* Sc₅Ge₃ (space group P6₃/mcm): r2SCAN+rVV10 elongation of the Wulff polyhedron 1, ECS flatness 1.203, fractional area of the dominant set of symmetry-equivalent faces on the Wulff polyhedron 27 %, weighted surface energy of the Wulff shape 1.68 J/m2, formation energy of a 5 nm nanoparticle -0.681 eV per atom, equilibrium crystal shape (ECS) sphericity Ψ 0.96
* In₃Bi₃S₈ (space group R3̄m): r2SCAN+rVV10 (remark: with most of the surface rearranged) elongation of the Wulff polyhedron 1, ECS flatness 1.253, fractional area of the dominant set of symmetry-equivalent faces on the Wulff polyhedron 26 %, weighted surface energy of the Wulff shape 0.31 J/m2, formation energy of a 5 nm nanoparticle -0.421 eV per atom, equilibrium crystal shape (ECS) sphericity Ψ 0.94
* Pd₂TlSe₃ (space group P3̄m1): r2SCAN+rVV10 elongation of the Wulff polyhedron 1, ECS flatness 2.98, fractional area of the dominant set of symmetry-equivalent faces on the Wulff polyhedron 53 %, weighted surface energy of the Wulff shape 0.524 J/m2, formation energy of a 5 nm nanoparticle -0.329 eV per atom, equilibrium crystal shape (ECS) sphericity Ψ 0.76
* SrAg5 (space group P6/mmm): r2SCAN+rVV10 elongation of the Wulff polyhedron 1.15, ECS flatness 1, fractional area of the dominant set of symmetry-equivalent faces on the Wulff polyhedron 31 %, weighted surface energy of the Wulff shape 1.04 J/m2, formation energy of a 5 nm nanoparticle 0.010 eV per atom, equilibrium crystal shape (ECS) sphericity Ψ 0.97
* HfTiP (space group Pnma): r2SCAN elongation of the Wulff polyhedron 1.02, ECS flatness 1.03, fractional area of the dominant set of symmetry-equivalent faces on the Wulff polyhedron 32.8 %, weighted surface energy of the Wulff shape 2.09 J/m2, formation energy of a 5 nm nanoparticle -0.953 eV per atom, equilibrium crystal shape (ECS) sphericity Ψ 0.96
* NbBa₂O₄ (space group I4/mmm): r2SCAN+rVV10 elongation of the Wulff polyhedron 1, ECS flatness 1.57, fractional area of the dominant set of symmetry-equivalent faces on the Wulff polyhedron 43 %, weighted surface energy of the Wulff shape 0.879 J/m2, formation energy of a 5 nm nanoparticle -2.971 eV per atom, equilibrium crystal shape (ECS) sphericity Ψ 0.86
* CaLaN4 (space group C2): r2SCAN+rVV10 elongation of the Wulff polyhedron 1, ECS flatness 1.04, fractional area of the dominant set of symmetry-equivalent faces on the Wulff polyhedron 55 %, weighted surface energy of the Wulff shape 0.884 J/m2, formation energy of a 5 nm nanoparticle -0.790 eV per atom, equilibrium crystal shape (ECS) sphericity Ψ 0.86
* GaCo₆Mn₅ (space group Cmmm): r2SCAN elongation of the Wulff polyhedron 1.02, ECS flatness 1.01, weighted surface energy of the Wulff shape 2.248 J/m2, formation energy of a 5 nm nanoparticle 0.052 eV per atom, equilibrium crystal shape (ECS) sphericity Ψ 0.96
* Al₂IrGd (space group Cmcm): r2SCAN elongation of the Wulff polyhedron 1.01, ECS flatness 1.19, fractional area of the dominant set of symmetry-equivalent faces on the Wulff polyhedron 26 %, weighted surface energy of the Wulff shape 1.49 J/m2, formation energy of a 5 nm nanoparticle -0.664 eV per atom, equilibrium crystal shape (ECS) sphericity Ψ 0.95
* Cr3MnAl2 (space group P4mm): r2SCAN elongation of the Wulff polyhedron 1.02, ECS flatness 1, fractional area of the dominant set of symmetry-equivalent faces on the Wulff polyhedron 37 %, weighted surface energy of the Wulff shape 1.82 J/m2, formation energy of a 5 nm nanoparticle 0.052 eV per atom, equilibrium crystal shape (ECS) sphericity Ψ 0.93
* Sc₅Te₄ (space group I4/m): r2SCAN+rVV10 elongation of the Wulff polyhedron 1.71, ECS flatness 1, fractional area of the dominant set of symmetry-equivalent faces on the Wulff polyhedron 58 %, weighted surface energy of the Wulff shape 0.62 J/m2, formation energy of a 5 nm nanoparticle -1.014 eV per atom, equilibrium crystal shape (ECS) sphericity Ψ 0.87
* Zr₄YN₅ (space group I4/m): r2SCAN elongation of the Wulff polyhedron 1, ECS flatness 1.02, weighted surface energy of the Wulff shape 1.472 J/m2, formation energy of a 5 nm nanoparticle -1.760 eV per atom, equilibrium crystal shape (ECS) sphericity Ψ 0.81